compound & symmetry & method & remark & enthalpy of mixing ΔH$_{mix}$ from the Imm2 end members GaB$_{2}$As$_{3}$ and InB$_{2}$As$_{3}$ [meV atom⁻¹] \\
\hline
ordered In$_{0.5}$Ga$_{0.5}$B$_{2}$As$_{3}$ & Cm & WC & doubtful: it includes the strain energy of another functional's geometry & 7.672 \\